Computed values

F* on Ir(111) with 3.9 pre-adsorbed N* per nm², cell cross-section 1.03 nm^2 / rev-vdW-DF2 / shortest F-Ir distance (adsorbate F, surface Ir): 1.95 angstrom